First-principles data

When 3-atom Ni nucleus on H-terminated Si(111) (1 H per top Si) (lowest-energy configuration found, surface reaction allowed) is calculated with PBEsol (remark: the same calculation in r2SCAN+rVV10 missed its lab check; an atom lies within the surface; it reacts with the surface, and a lower structure may well be missing), the formation energy per metal atom (reference: bulk metal) is 0.37 eV.